1. In2 Ir1 Mg6 (P-62m): r2SCAN CIE L* 86, CIELAB red-green coordinate a* 2, colour coordinate b* 2, CIE 1976 a,b chroma 3
2. Ca3 N3 Ni4 Si4 (I4/mmm): r2SCAN Ca 3d partial density of states at the Fermi level per eV per Ca atom 0.16, Ni 3d partial density of states at the Fermi level per eV per Ni atom 0.34, Si 3p partial density of states at the Fermi level per eV per Si atom 0.26, N 2p partial density of states at the Fermi level per eV per N atom 0.12
3. Ni3Sn-type ZrNi3: r2SCAN ⟨ε2^inter⟩ (800–2500 nm) 33
4. Mo1 Ta1 Ti1 (C2/m): r2SCAN real dielectric function ε1(633 nm) -0.98, ε2 at 633 nm 24
5. C2 Eu1 Na1 O6 (Pmc21): r2SCAN hole effective mass along a 3.5 m_e, hole effective mass along [001] 9.8 m_e, hole effective mass along [010] 39 m_e
6. Al3 La6 Se14 (P3): r2SCAN+rVV10 DOS at EF 0.33 per eV per atom
7. Ac2 Li1 O6 Ru1 (P21/c): r2SCAN electron occupation of the 2p subshell per oxygen atom 4.8, centroid of the occupied O 2p PDOS (E_VBM = 0) -2.62 eV
8. Ca1 Cu1 (Cmcm): r2SCAN electron occupation of the 3d subshell per copper atom 9.9, copper 3d band centre (filled states only, Fermi level at zero) -3.06 eV
9. Cl6 K1 Ru1 Tl1 (C2): r2SCAN+rVV10 shifted to the HSE06 gap long-wavelength refractive index 2.08, electronic contribution to the dielectric constant 4.33, RI at 589 nm 2.28, Δn (long-wavelength limit) 0.123, 589 nm birefringence 0.192, lowest photon energy with direct absorption coefficient α_dir ≥ 1 μm⁻¹ 1.67 eV
10. Mg8 Pd1 Zn2 (C2/m): r2SCAN real dielectric function ε1(633 nm) -27, ε2 at 633 nm 21
11. Ba1 Cu3 Sr1 (P3m1): r2SCAN+rVV10 main component Vzz of the EFG tensor at Ba -11.9 ×10²¹ V/m², asymmetry parameter η of the Ba EFG tensor 0.00, abs(CQ) for Ba 67.7 MHz, highest NQR transition frequency for Ba 33.9 MHz, main component Vzz of the EFG tensor at Sr -3.05 ×10²¹ V/m², asymmetry parameter η of the Sr EFG tensor 0.00
12. Sr2CdO2I2 (P21/c): r2SCAN+rVV10 electron occupation of the 4d subshell per cadmium atom 9.9, centroid of the occupied Cd 4d PDOS (E_VBM = 0) -7.14 eV, electron occupation of the 2p subshell per oxygen atom 5.3, centroid of the occupied O 2p PDOS (E_VBM = 0) -1.03 eV, electron occupation of the 5p subshell per iodine atom 5.7, centroid of the occupied I 5p PDOS (E_VBM = 0) -2.06 eV